compound, space group, system, method, remark, result
LaFe, "R-3m, rhombohedral", "(11-20) facet, 3.9 Å film", GGA-PBEsol, -, vacuum work function 3.07 eV
LuWN3, "C2/c, monoclinic", -, GGA-PBEsol, -, mh* (harmonic average over directions) 0.846 m0
CaMn3V4O12, "Im-3, cubic", "Fe-on-vanadium substitution (Fe_V), 1 in 8", HSE06 hybrid DFT, -, M_tot per cell 41 Bohr magnetons; largest single-site spin moment (m_max) 4.169 Bohr magnetons
HfTa2Al2, "P4/mbm, tetragonal", "(100) facet, 10.7 Å film", r2SCAN meta-GGA, -, D(E) averaged from about 0.2 eV below to about 0.2 eV above EF 0.837 states/eV per atom
ordered InP0.75Sb0.25, "Pmm2, orthorhombic", "neutral Sb vacancy defect (Vac_Sb), 32-atom cell", r2SCAN meta-GGA, -, average outward relaxation of the first-neighbor shell around the defect -0.281 Å; max. displacement of host atoms 0.646 Å
Ba2Au4AgSi3, "C222, orthorhombic", "Zn-on-Si substitution (Zn_Si) (5-fold site), 1 in 9", HSE06 hybrid DFT, -, D(E) averaged from about 0.4 eV below to about 0.4 eV above EF 0.295 states/eV per atom
InSb5Te9, "P1, triclinic", "neutral Te vacancy defect (Vac_Te) (site 3 of 9), 30-atom cell, from the pure elements", HSE06+D3(BJ), doubtful: it includes the strain energy of another functional's geometry, formation enthalpy 2.41 eV
ZrNiSi, Imm2, -, MS1, -, D(E) averaged from about 0.2 eV below to about 0.2 eV above EF 0.626 states/eV per atom
TiFe2Al5, "I4/mmm, tetragonal", -, HSE06 hybrid DFT, doubtful: it includes the strain energy of another functional's geometry, enthalpy of formation -0.30 eV atom⁻¹
Ba3SnN, P63/mmc, -, HSE06 hybrid DFT, -, D(E) averaged from about 0.4 eV below to about 0.4 eV above EF 0.715 states/eV per atom
Bi2S2Te, R3m, -, GLLB-SC, -, mh* (harmonic average over directions) 1.722 m0
CdZnSnPbAs4, I-4, -, r2SCAN meta-GGA, -, enthalpy of mixing ΔH_mix from the I-4 end members CdZnSn2As4 and CdZnPb2As4 3.352 meV per atom
Hg4ZnSe4Te, "Imm2, orthorhombic", "(010) facet, 8.7 Å film", GGA-PBEsol, -, surface energy γ 0.22 J/m^2
MgPb2S3, "P-3m1, trigonal", -, PET-MAD-S 1.6 (machine-learned potential), -, bulk modulus B0 61 GPa
LiMgCl2Br, "P21/m, monoclinic", -, r2SCAN meta-GGA, -, enthalpy of formation -2.01 eV atom⁻¹
Sr2AgGa3Ge4, C222, "Sb substituting for Ge (site 1 of 3), 1 in 12", GGA-PBEsol, -, D(E) averaged from about 0.4 eV below to about 0.4 eV above EF 0.320 states/eV per atom
Sc5Rh4Sn, "P4/mmm, tetragonal", "neutral Sn on the Rh site (Sn_Rh) (site 2 of 2), 40-atom cell", r2SCAN meta-GGA, -, D(E) averaged from about 0.4 eV below to about 0.4 eV above EF 0.451 states/eV per atom
Pt5ZnAs, P4/mmm, "Al substituting for As, 1 in 4", MACE-MPA-0 (machine-learned potential), -, energy of substitution -1.25 eV
Sr2CeIrO6, "P21/c, monoclinic", "(010) facet, 8.8 Å film", HSE06 hybrid DFT, -, largest single-site spin moment (m_max) 0.503 Bohr magnetons
TiSn2Se6, "C2/m, monoclinic", "2D slab, 2 layers", rev-vdW-DF2, -, D(E) averaged from about 0.2 eV below to about 0.2 eV above EF 0.268 states/eV per atom
ordered Ta3W0.5Mo0.5, "I4/mmm, tetragonal", "neutral Mo vacancy defect (Vac_Mo), 32-atom cell", r2SCAN meta-GGA, -, D(E) averaged from about 0.4 eV below to about 0.4 eV above EF 1.028 states/eV per atom
YNi2Ge, "P63/mmc, hexagonal", "(10-10) facet, 10.5 Å film", HSEsol, -, calculated band gap Eg 0.00 eV
YAg2In, -, "(110) surface slab, about 10 Å thick, with Cd for the outermost Ag", HSE06 hybrid DFT, -, D(E) averaged from about 0.2 eV below to about 0.2 eV above EF 0.316 states/eV per atom
TaCo, "Cmcm, orthorhombic", -, HSE06 hybrid DFT, doubtful: it includes the strain energy of another functional's geometry, enthalpy of formation 0.15 eV atom⁻¹
Ge8Se2TeS5, "Cm, monoclinic", -, GW (G0W0 from HSE06), doubtful, onset energy of strong light absorption (abs. coeff. 10/μm) 0.910 eV; spectral reflectance at 589 nm 62.85 %; refractive index n (λ = 589 nm) 5.234; extinction coefficient k at 589 nm 4.182; refractive index n (λ = 193 nm) 1.399; extinction coefficient k at 193 nm 2.118
Ta3Se4, P63/m, -, r2SCAN meta-GGA, -, V/N 21.8 Å³/atom
CrPd9Au2, "P4/mmm, tetragonal", "neutral Au on the Pd site (Au_Pd) (site 2 of 4), 24-atom cell, from the pure elements", SevenNet-l3i5 (machine-learned potential), not the ground state, formation enthalpy -0.15 eV
InGa3N2As2, "Cm, monoclinic", "(010) facet, 7.2 Å film", HSE03, -, calculated lowest direct band-gap energy E_dir 0.808 eV
MgCd5Te6, "P-4m2, tetragonal", "Se-on-Te substitution (Se_Te) (site 1 of 3), 1 in 12", SevenNet-l3i5 (machine-learned potential), -, energy of substitution -0.25 eV
In3S4, "Cmmm, orthorhombic", -, PET-OMAD-S (machine-learned potential), -, enthalpy of formation -0.56 eV atom⁻¹
TaIr, Pmma, "W substituting for Ta (site 1 of 2), 1 in 12", MS-PBEl, -, D(E) averaged from about 0.4 eV below to about 0.4 eV above EF 0.709 states/eV per atom
zinc-blende InAs, -, "neutral As vacancy defect (Vac_As), 32-atom cell", r2SCAN meta-GGA, -, average outward relaxation of the first-neighbor shell around the defect -0.271 Å; max. displacement of host atoms 0.271 Å